strontium metatantalate (P3̄1m)
functional: HSE06
remark: doubtful
reciprocal of the direction-averaged inverse hole effective mass: 4.707 m₀

C₃₀H₃₆Br₂N₂O₄ (P1̄), pressurized to 1 GPa
functional: HISS
remark: doubtful
reciprocal of the direction-averaged inverse hole effective mass: 1.964 m₀